DFT-r2SCAN run on Pd₃SbAs in C2/m, no. 12 finished: number of electrons in occupied 4s states per As atom = 1.7, band center ε_4s − EF of occupied As states = -11.68 eV, number of electrons in occupied 4p states per As atom = 3.4, band center ε_4p − EF of occupied As states = -4.38 eV
DFT-r2SCAN run on terbium erbium yttrium nitride TbEr₂YN₄ in P2/m, no. 10 finished: formation energy = -2.01 eV atom⁻¹
DFT-r2SCAN run on calcium aluminum germanide Ca₂Al₃Ge in Pmm2, no. 25 finished: unscreened Drude plasma energy = 3.69 eV, lowest bare plasma energy over all polarisations = 3.34 eV, lowest bulk plasmon energy = 13.09 eV, solar absorptance of an opaque sample = 54 %, T_lum (film thickness 10 nm) = 24 %, bandwidth of hyperbolic dispersion = 0.00 eV
DFT-r2SCAN run on CaSeO₃ in P2₁/c, no. 14 finished: number of electrons in occupied 4p states per Se atom = 2.1, VBM-referenced center of mass of the occupied Se 4p partial DOS = -4.79 eV, number of electrons in occupied 2p states per O atom = 5.0, VBM-referenced center of mass of the occupied O 2p partial DOS = -2.54 eV
r²SCAN+rVV10 run on BaAgTe₂Se₄ in I-42m, no. 121 finished: ε″ (interband, 3 eV) = 4.2, ε″ (interband, 5 eV) = 5.9
DFT-r2SCAN run on La3RhIn3Ge2 in P-62m finished: mean atoms-in-molecules (AIM) charge on La = 1.39 e, mean atoms-in-molecules (AIM) charge on Rh = -1.21 e, mean atoms-in-molecules (AIM) charge on In = -0.07 e, mean atoms-in-molecules (AIM) charge on Ge = -1.38 e
r²SCAN+U+rVV10 run on silver cobalt fluoride AgCo₂F₁₂ in P-1, no. 2 finished: magnetic moment per atom = 0.60 μ_B/atom
r²SCAN+rVV10 run on C9H13ClN2O2 in P-1 finished: electron effective mass along a = 3.2 m_0